Simulation summary

With HSE06, we obtain for interstitial H in amorphous In-W oxide (In:W = 14:1) (remark: a learned potential made the glass; probably too shallow; leaves out levels buried in the valence band) a standard deviation over sites of the filled Kohn-Sham level of H (charge -1) of 0.18 eV.